Computed values

At the r2SCAN level, In-doped Σ3 (111)[1-10] symmetric tilt grain boundary in bcc Mo (A = 0.69 nm² per solute) (remark: not checked against measurements) shows a free-surface segregation energy from a substitutional site in bulk Mo (negative if bound) (solute at its most stable site on either fracture surface) of -2.34 eV.